Computed values

Q: What does vdW-DF-cx give for Mo2 S8 Ta1 W1 (space group P3m1) (remark: doubtful: it includes the strain energy of another functional's geometry)?
A: The formation energy is -1.2 eV per atom.

Task: estimate the r²SCAN+rVV10 result for Al1 Au1 Zr1 (space group P-6m2).
Answer: volume 18 Å³ per atom